First-principles data

ωB97M-V//r2SCAN+rVV10 run on Si(111):Cl with one Cl per top Si, etch step (*Si)3SiCl + HF(g) → (*Si)2SiClF + *SiH (HF breaking the Si-Si back bond), 1.15 nm² supercell (remark: r2SCAN+rVV10 missed its lab check on barriers; a higher saddle may lie on the way; other bonds change too) finished: activation barrier (from the adsorbed state) = 2.54 eV, transition-state energy (relative to the separated reactants) = 2.40 eV, reverse barrier = 2.27 eV
r2SCAN+rVV10 run on clean Si–Co–Si-terminated CoSi2(111), etch step HF(g) → F (on 1 Si) + H (on 1 Co and 1 Si) (HF breaking its H-F bond), 1.10 nm² supercell (remark: not checked against measurements) finished: activation barrier (from the adsorbed state) = 0.24 eV, transition-state energy (relative to the separated reactants) = 0.01 eV, reverse barrier = 1.91 eV
rev-vdW-DF2//r2SCAN+rVV10 run on H-covered Si(001)-2×1, reaction H* + H* → H2(g) (recombinative desorption) at neighbouring atoms of two dimers in one row (Si-H and Ge-H), 2.36 nm² cell (remark: r2SCAN+rVV10 missed its lab check on barriers) finished: activation barrier = 1.72 eV, reverse barrier (from the adsorbed products) = -0.07 eV, overall barrier (largest rise from any state to a later one, desorption included) = 1.89 eV
optB88-vdW//r2SCAN+rVV10 run on amorphous SiO2 with 4.1 OH/nm², reaction O-H* + Mo(C6H6)2 → O-Mo(C6H6)(C6H6·H)* at a full inhibitor layer of bis(dimethylamino)dimethylsilane (bound by SiMe2(NMe2)2 + H* → SiC4H12N* + C2H7N; 2.1 per nm²), surface cell area 1.45 nm² (remark: not checked against measurements; one patch of a glass that a learned potential made; the slab has a lower form) finished: activation barrier (from the adsorbed state) = 2.39 eV